Formula & Symmetry & Case & Functional & Electron affinity [eV] \\
\hline
ZnMg2O3(010) slab & Immm, orthorhombic & 4.2-Å-thick slab & DFT (PBEsol) & 2.72 \\